Simulation summary

When O3-lithium chromium oxide (-1.6% uniaxial strain along [0001]) is calculated with DFT (PBEsol) (remark: not the ground state), the lowest zone-center optical phonon frequency (negative if imaginary) is 245.0 1/cm.